DFT results

crystal & space group & theory & result \\
\hline
CaZnO$_{2}$ & P3$_{1}$21 & DFT-r2SCAN & m*$_{DOS}$ (electrons) 0.40 m0; effective DOS N$_{c}$ (T = 300 K) 6.4e+18 cm^-3; energy of the next conduction band above the lowest one 2.92 eV; valence-band hole effective mass 6.0 m0; hole DOS effective mass 9.5 m0; effective DOS N$_{v}$ (T = 300 K) 7.3e+20 cm^-3 \\
SrNb(PO$_{4}$)$_{2}$ & C2/m & DFT-r2SCAN & m*$_{DOS}$ (electrons) 4.7 m0; effective DOS N$_{c}$ (T = 300 K) 2.5e+20 cm^-3; gap to the next-higher conduction band in the same spin channel 0.15 eV; valence-band hole effective mass 17 m0; hole DOS effective mass 16 m0; effective DOS N$_{v}$ (T = 300 K) 1.6e+21 cm^-3 \\